{"compound": "CpRu(CO)2Et + HCHO thermal ALD of Ru on an Ru(0001) substrate", "system": "doses: 10 Pa for 2 s then 100 Pa for 10 s, with 5 s purges", "method": "a mean-field microkinetic model on r2SCAN+rVV10//rev-vdW-DF2 (worse than guessing on published processes)", "remark": "this model missed its lab check; the model has no sink for the precursor's carbon, so any that stays limits growth; no growth of Ru, with solid C favoured; that may be false, as this functional puts deposition too far uphill; not yet steady", "net Ru growth per cycle at 100 °C [atoms/nm²]": 0.030}